Computed values

Compound  Symmetry  Method  Result
CoCuAuNi2  P4mm  HISS  magnetization M 0.75 μ_B/atom
PbHgSe2  P3m1, No. 156  SCAN  calculated bandgap 0.60 eV